InGaZnO4 in a low-density amorphous state at 4.75 g/cm³, O atom (neighbours Ga at 1.88 Å (which has 4 O), In at 2.04 Å (4 O), In at 2.19 Å (4 O); 3.09 Å from the defect) at an O vacancy (charge +2; the missing O was bonded to 1 In, 1 Ga and 1 Zn; nearest metals In at 2.4 Å, Zn at 2.5 Å, Ga at 3.0 Å, Ga at 3.4 Å and Zn at 3.8 Å) by r²SCAN (remark: such values missed their lab check; a learned potential made the glass; includes a lasting rearrangement of the glass) → ¹⁷O NMR quadrupolar coupling parameter C_Q 4.68 MHz, η_Q 0.80